Formula, Symmetry, System, Method, Remark, Result
Au3Cu2, C2/m, -, PBEsol, -, lowest optical phonon at the zone centre (negative if imaginary) 77.51 cm⁻¹
TaMnCa2O6, "P2_1/m, #11", -, EV93, -, computed band gap 0.00 eV
Ir2BaBAs, "I4mm, #107", "point defect P_As, 1-in-5 replacement", r²SCAN, -, density of states within about 0.4 eV of the Fermi level 0.299 states/eV per atom
InMgCa, "P4/nmm, #129", "(001) face, thickness t = 16.4 Å", r²SCAN, -, computed band gap 0.00 eV
RhCs4O4, "C2/m, #12", -, r2SCAN+D3(BJ)-ATM, doubtful, mean electron mass 3.01 electron masses
KLaTi2O6, Imm2, -, HSE06, -, computed widest gap near the Fermi level 3.445 eV; computed gap between filled and empty levels 3.445 eV
Co5Mn3, "Pmm2, #25", -, MEAM (force field), -, bulk modulus 175 GPa
Ga2IrBa, "R-3m, #166", "(10-10) face, thickness t = 12.3 Å", r2SCAN+SOC, doubtful: it includes the strain energy of another functional's geometry, surface energy 1.12 J/m²